{"formula": "amorphous Ga2O3", "case": "Ga atom (neighbours O at 1.84, 1.84 and 1.94 Å; H at 1.54 Å; nearest metal Ga at 2.92 Å; 1.54 Å from the defect) at an O vacancy with one H 3.0 Å away (charge -1; as H on metal; the missing O was bonded to 3 Ga; the metals nearest to the vacant site are Ga at 1.5 Å, Ga at 1.8 Å, Ga at 2.3 Å, Ga at 3.2 Å and Ga at 3.5 Å)", "xc": "r2SCAN meta-GGA", "remark": "not checked against measurements; a learned potential made the glass; metals trap two of the electrons; without the cell's charged background, about 0.2 eV higher per unit of positive charge; with the core hole its sign may differ", "initial-state Ga 1s binding-energy shift (relative to its element's mean in the defect-free film) [eV]": -0.72, "initial-state Ga 1s binding-energy shift (relative to the same atom without the defect) [eV]": -0.75}
{"formula": "amorphous In-Ga-Zn oxide (In:Ga:Zn = 2:3:1)", "case": "Ga atom (bonded to 5 O; 3.27 Å from the defect) at interstitial H (charge -1; as H on metal; nearest metals Ga at 1.9 Å, In at 1.9 Å, Ga at 3.0 Å, Ga at 3.2 Å and Ga at 3.3 Å)", "xc": "r2SCAN meta-GGA", "remark": "not checked against measurements; a learned potential made the glass; usually not the lowest form at this charge; without the cell's charged background, about 0.2 eV higher per unit of positive charge; with the core hole its sign may differ", "initial-state Ga 1s binding-energy shift (relative to its element's mean in the defect-free film) [eV]": -0.08, "initial-state Ga 1s binding-energy shift (relative to the same atom without the defect) [eV]": 0.00}
{"formula": "amorphous Ga-Zn oxide (Ga:Zn = 2:1)", "case": "Ga atom (bonded to 4 O; 3.89 Å from the defect) at an O vacancy holding two H (charge 0; as two H on metals; the missing O was bonded to 2 Ga and 1 Zn; nearest metals Ga at 1.7 Å, Zn at 1.8 Å, Ga at 2.1 Å, Ga at 3.0 Å and Ga at 3.3 Å)", "xc": "r2SCAN meta-GGA", "remark": "not checked against measurements; a learned potential made the glass; with the core hole its sign may differ", "initial-state Ga 1s binding-energy shift (relative to its element's mean in the defect-free film) [eV]": 0.14, "initial-state Ga 1s binding-energy shift (relative to the same atom without the defect) [eV]": -0.25}
{"formula": "a-GaZnO (Ga:Zn = 5:1)", "case": "Ga atom (bonded to 4 O; 2.98 Å from the defect) at interstitial H (charge -1; as H on metal; nearest metals Zn at 1.6 Å, Ga at 1.7 Å, Ga at 3.0 Å, Ga at 3.1 Å and Ga at 3.6 Å)", "xc": "r2SCAN meta-GGA", "remark": "not checked against measurements; a learned potential made the glass; usually not the lowest form at this charge; without the cell's charged background, about 0.2 eV higher per unit of positive charge; with the core hole its sign may differ", "initial-state Ga 1s binding-energy shift (relative to its element's mean in the defect-free film) [eV]": 0.25, "initial-state Ga 1s binding-energy shift (relative to the same atom without the defect) [eV]": -0.15}
{"formula": "amorphous In-Ga-Zn-O (In:Ga:Zn = 1:3:6)", "case": "Ga atom (bonded to 4 O; 3.85 Å from the defect) at interstitial H (charge -1; as H on metal; nearest metals Zn at 1.6 Å, Zn at 1.7 Å, Zn at 2.9 Å, Zn at 3.1 Å and Zn at 3.2 Å)", "xc": "r2SCAN meta-GGA", "remark": "not checked against measurements; a learned potential made the glass; usually not the lowest form at this charge; includes a lasting rearrangement of the glass; without the cell's charged background, about 0.2 eV higher per unit of positive charge; with the core hole its sign may differ", "initial-state Ga 1s binding-energy shift (relative to its element's mean in the defect-free film) [eV]": 0.03, "initial-state Ga 1s binding-energy shift (relative to the same atom without the defect) [eV]": 0.10}
{"formula": "amorphous In-Ga-Zn-O (In:Ga:Zn = 1:4:1)", "case": "Ga atom (bonded to 4 O; to 5 O without the defect; 2.95 Å from the defect) at an O vacancy (charge 0; the missing O was bonded to 2 Ga; nearest metals Ga at 1.7 Å, Ga at 1.7 Å, Zn at 2.7 Å, Ga at 2.9 Å and Zn at 3.1 Å)", "xc": "r2SCAN meta-GGA", "remark": "not checked against measurements; a learned potential made the glass; with the core hole its sign may differ", "initial-state Ga 1s binding-energy shift (relative to its element's mean in the defect-free film) [eV]": 0.08, "initial-state Ga 1s binding-energy shift (relative to the same atom without the defect) [eV]": 0.04}
{"formula": "a-GaZnO (Ga:Zn = 1:1)", "case": "Ga atom (bonded to 4 O; 3.46 Å from the defect) at interstitial H (charge -1; as a hydroxyl; nearest metals Zn at 2.4 Å, Ga at 2.5 Å, Ga at 2.6 Å, Zn at 2.6 Å and Ga at 2.9 Å)", "xc": "r2SCAN meta-GGA", "remark": "not checked against measurements; a learned potential made the glass; metals trap two of the electrons; without the cell's charged background, about 0.2 eV higher per unit of positive charge; with the core hole its sign may differ", "initial-state Ga 1s binding-energy shift (relative to its element's mean in the defect-free film) [eV]": -0.29, "initial-state Ga 1s binding-energy shift (relative to the same atom without the defect) [eV]": 0.05}
{"formula": "a-InGaO (In:Ga = 1:1)", "case": "Ga atom (neighbours O at 1.85, 1.91 and 1.93 Å; H at 1.57 Å; nearest metal Ga at 3.00 Å; 1.57 Å from the defect) at an O vacancy holding one H (charge +1; as H on metal; the missing O was bonded to 1 In and 2 Ga; nearest metals Ga at 1.9 Å, In at 2.3 Å, Ga at 2.8 Å, In at 3.5 Å and In at 3.6 Å)", "xc": "r2SCAN meta-GGA", "remark": "not checked against measurements; a learned potential made the glass; without the cell's charged background, about 0.2 eV higher per unit of positive charge; with the core hole its sign may differ", "initial-state Ga 1s binding-energy shift (relative to its element's mean in the defect-free film) [eV]": -0.17, "initial-state Ga 1s binding-energy shift (relative to the same atom without the defect) [eV]": -0.18}
{"formula": "a-InGaO (In:Ga = 1:5)", "case": "Ga atom (bonded to 4 O; to 5 O without the defect; 3.89 Å from the defect) at an O vacancy holding two H (charge 0; as two H on metals; the missing O was bonded to 3 Ga; nearest metals Ga at 2.0 Å, Ga at 2.1 Å, Ga at 2.5 Å, Ga at 3.4 Å and In at 3.5 Å)", "xc": "r2SCAN meta-GGA", "remark": "not checked against measurements; a learned potential made the glass; with the core hole its sign may differ", "initial-state Ga 1s binding-energy shift (relative to its element's mean in the defect-free film) [eV]": 0.28, "initial-state Ga 1s binding-energy shift (relative to the same atom without the defect) [eV]": 0.11}
{"formula": "a-InGaO (In:Ga = 1:2)", "case": "Ga atom (neighbours O at 1.84, 1.86 and 1.88 Å; H at 1.59 Å; nearest metal Ga at 2.97 Å; 1.59 Å from the defect) at an O vacancy holding one H (charge +1; as H on metal; the missing O was bonded to 3 Ga; nearest metals Ga at 1.9 Å, Ga at 1.9 Å, Ga at 2.6 Å, In at 3.2 Å and Ga at 3.3 Å)", "xc": "r2SCAN meta-GGA", "remark": "not checked against measurements; a learned potential made the glass; without the cell's charged background, about 0.2 eV higher per unit of positive charge; with the core hole its sign may differ", "initial-state Ga 1s binding-energy shift (relative to its element's mean in the defect-free film) [eV]": -0.02, "initial-state Ga 1s binding-energy shift (relative to the same atom without the defect) [eV]": -0.08}
{"formula": "amorphous In-Ga-Zn-O (In:Ga:Zn = 1:3:2)", "case": "Ga atom (bonded to 4 O; 3.66 Å from the defect) at an O vacancy holding one H (charge +1; as H on metal; the missing O was bonded to 1 Ga and 3 Zn; nearest metals Zn at 1.9 Å, Zn at 1.9 Å, Ga at 2.4 Å, Zn at 3.0 Å and Ga at 3.4 Å)", "xc": "r2SCAN meta-GGA", "remark": "not checked against measurements; a learned potential made the glass; without the cell's charged background, about 0.2 eV higher per unit of positive charge; with the core hole its sign may differ", "initial-state Ga 1s binding-energy shift (relative to its element's mean in the defect-free film) [eV]": -0.05, "initial-state Ga 1s binding-energy shift (relative to the same atom without the defect) [eV]": -0.03}
{"formula": "amorphous In-Ga-Zn oxide (In:Ga:Zn = 2:1:2)", "case": "Ga atom (bonded to 4 O; 2.64 Å from the defect) at interstitial H (charge -1; as a hydroxyl; nearest metals Ga at 2.3 Å, Ga at 2.5 Å, Ga at 2.6 Å, Zn at 2.6 Å and In at 2.6 Å)", "xc": "r2SCAN meta-GGA", "remark": "not checked against measurements; a learned potential made the glass; metals trap two of the electrons, and in HSE06 such forms are almost never as stable as charge +1; includes a lasting rearrangement of the glass; without the cell's charged background, about 0.2 eV higher per unit of positive charge; with the core hole its sign may differ", "initial-state Ga 1s binding-energy shift (relative to its element's mean in the defect-free film) [eV]": 0.16, "initial-state Ga 1s binding-energy shift (relative to the same atom without the defect) [eV]": 0.03}
{"formula": "a-GaZnO (Ga:Zn = 1:5)", "case": "Ga atom (bonded to 4 O; 3.03 Å from the defect) at interstitial H (charge -1; as a hydroxyl; nearest metals Zn at 2.5 Å, Zn at 2.5 Å, Zn at 2.6 Å, Zn at 2.6 Å and Zn at 2.9 Å)", "xc": "r2SCAN meta-GGA", "remark": "not checked against measurements; a learned potential made the glass; it may ionize in a larger cell; metals trap two of the electrons, and in HSE06 such forms are almost never as stable as charge +1; includes a lasting rearrangement of the glass; without the cell's charged background, about 0.2 eV higher per unit of positive charge; with the core hole its sign may differ", "initial-state Ga 1s binding-energy shift (relative to its element's mean in the defect-free film) [eV]": 0.21, "initial-state Ga 1s binding-energy shift (relative to the same atom without the defect) [eV]": 0.18}
{"formula": "amorphous In-Ga-Zn-O (In:Ga:Zn = 1:2:1)", "case": "Ga atom (bonded to 4 O; 2.85 Å from the defect) at an O vacancy (charge +2; the missing O was bonded to 1 In, 1 Ga and 1 Zn; nearest metals Zn at 2.5 Å, In at 2.8 Å, Ga at 2.9 Å, Ga at 3.2 Å and Zn at 3.3 Å)", "xc": "r2SCAN meta-GGA", "remark": "not checked against measurements; a learned potential made the glass; without the cell's charged background, about 0.2 eV higher per unit of positive charge; with the core hole its sign may differ", "initial-state Ga 1s binding-energy shift (relative to its element's mean in the defect-free film) [eV]": 0.70, "initial-state Ga 1s binding-energy shift (relative to the same atom without the defect) [eV]": 0.56}
{"formula": "amorphous In-Ga-Zn oxide (In:Ga:Zn = 4:2:3)", "case": "Ga atom (bonded to 4 O; 3.57 Å from the defect) at interstitial H (charge -1; as a hydroxyl; nearest metals Zn at 2.4 Å, In at 2.7 Å, In at 2.8 Å, In at 2.8 Å and Ga at 3.4 Å)", "xc": "r2SCAN meta-GGA", "remark": "not checked against measurements; a learned potential made the glass; it may ionize in a larger cell; metals trap two of the electrons, and in HSE06 such forms are almost never as stable as charge +1; includes a lasting rearrangement of the glass; without the cell's charged background, about 0.2 eV higher per unit of positive charge; with the core hole its sign may differ", "initial-state Ga 1s binding-energy shift (relative to its element's mean in the defect-free film) [eV]": 0.34, "initial-state Ga 1s binding-energy shift (relative to the same atom without the defect) [eV]": 0.23}
{"formula": "amorphous InGaZnO₄ quenched at 270 K/ps", "case": "Ga atom (bonded to 4 O; 3.16 Å from the defect) at interstitial H (charge +1; as a hydroxyl; nearest metals Ga at 2.4 Å, Zn at 2.5 Å, Ga at 3.2 Å, Ga at 3.3 Å and In at 3.4 Å)", "xc": "r2SCAN meta-GGA", "remark": "not checked against measurements; a learned potential made the glass; without the cell's charged background, about 0.2 eV higher per unit of positive charge; with the core hole its sign may differ", "initial-state Ga 1s binding-energy shift (relative to its element's mean in the defect-free film) [eV]": 0.12, "initial-state Ga 1s binding-energy shift (relative to the same atom without the defect) [eV]": -0.05}
{"formula": "amorphous In-Ga-Zn-O (In:Ga:Zn = 3:2:1)", "case": "Ga atom (bonded to 4 O; 3.70 Å from the defect) at interstitial H (charge -1; as H on metal; nearest metals Zn at 1.7 Å, In at 1.8 Å, In at 2.6 Å, In at 3.3 Å and Ga at 3.7 Å)", "xc": "r2SCAN meta-GGA", "remark": "not checked against measurements; a learned potential made the glass; usually not the lowest form at this charge; without the cell's charged background, about 0.2 eV higher per unit of positive charge; with the core hole its sign may differ", "initial-state Ga 1s binding-energy shift (relative to its element's mean in the defect-free film) [eV]": -0.07, "initial-state Ga 1s binding-energy shift (relative to the same atom without the defect) [eV]": 0.20}
{"formula": "amorphous In-Ga-Zn oxide (In:Ga:Zn = 5:1:3)", "case": "Ga atom (bonded to 4 O; 3.53 Å from the defect) at interstitial H (charge +1; as a hydroxyl; nearest metals Zn at 2.6 Å, In at 2.6 Å, In at 2.7 Å, In at 2.7 Å and In at 2.8 Å)", "xc": "r2SCAN meta-GGA", "remark": "not checked against measurements; a learned potential made the glass; without the cell's charged background, about 0.2 eV higher per unit of positive charge; with the core hole its sign may differ", "initial-state Ga 1s binding-energy shift (relative to its element's mean in the defect-free film) [eV]": -0.33, "initial-state Ga 1s binding-energy shift (relative to the same atom without the defect) [eV]": 0.10}
{"formula": "amorphous In-Ga oxide (In:Ga = 3:1)", "case": "Ga atom (bonded to 4 O; 3.67 Å from the defect) at an O vacancy (charge +2; the missing O was bonded to 3 In and 1 Ga; nearest metals In at 2.0 Å, In at 2.0 Å, Ga at 2.2 Å, In at 2.6 Å and Ga at 3.7 Å)", "xc": "r2SCAN meta-GGA", "remark": "not checked against measurements; a learned potential made the glass; without the cell's charged background, about 0.2 eV higher per unit of positive charge; with the core hole its sign may differ", "initial-state Ga 1s binding-energy shift (relative to its element's mean in the defect-free film) [eV]": 0.21, "initial-state Ga 1s binding-energy shift (relative to the same atom without the defect) [eV]": 0.08}
{"formula": "a-GaZnO (Ga:Zn = 1:2)", "case": "Ga atom (bonded to 5 O; 3.55 Å from the defect) at an O vacancy holding one H (charge -1; as H on metal; the missing O was bonded to 1 Ga and 2 Zn; nearest metals Zn at 1.3 Å, Zn at 2.0 Å, Ga at 2.7 Å, Ga at 3.2 Å and Ga at 3.4 Å)", "xc": "r2SCAN meta-GGA", "remark": "not checked against measurements; a learned potential made the glass; metals trap two of the electrons, and in HSE06 such forms are almost never as stable as charge +1; without the cell's charged background, about 0.2 eV higher per unit of positive charge; with the core hole its sign may differ", "initial-state Ga 1s binding-energy shift (relative to its element's mean in the defect-free film) [eV]": -0.16, "initial-state Ga 1s binding-energy shift (relative to the same atom without the defect) [eV]": -0.14}
{"formula": "a-InGaO (In:Ga = 2:1)", "case": "Ga atom (bonded to 5 O; 2.84 Å from the defect) at an O vacancy holding one H (charge +1; as H on metal; the missing O was bonded to 2 In and 2 Ga; nearest metals In at 1.9 Å, Ga at 2.0 Å, In at 2.1 Å, Ga at 2.9 Å and Ga at 3.6 Å)", "xc": "r2SCAN meta-GGA", "remark": "not checked against measurements; a learned potential made the glass; includes a lasting rearrangement of the glass; without the cell's charged background, about 0.2 eV higher per unit of positive charge; with the core hole its sign may differ", "initial-state Ga 1s binding-energy shift (relative to its element's mean in the defect-free film) [eV]": 0.06, "initial-state Ga 1s binding-energy shift (relative to the same atom without the defect) [eV]": -0.03}
{"formula": "amorphous In-Ga-Zn-O (In:Ga:Zn = 2:1:1)", "case": "Ga atom (bonded to 5 O; 3.44 Å from the defect) at interstitial H (charge -1; as H on metal; nearest metals In at 1.8 Å, In at 2.1 Å, In at 2.8 Å, Ga at 3.1 Å and In at 3.2 Å)", "xc": "r2SCAN meta-GGA", "remark": "not checked against measurements; a learned potential made the glass; usually not the lowest form at this charge; without the cell's charged background, about 0.2 eV higher per unit of positive charge; with the core hole its sign may differ", "initial-state Ga 1s binding-energy shift (relative to its element's mean in the defect-free film) [eV]": -0.09, "initial-state Ga 1s binding-energy shift (relative to the same atom without the defect) [eV]": -0.26}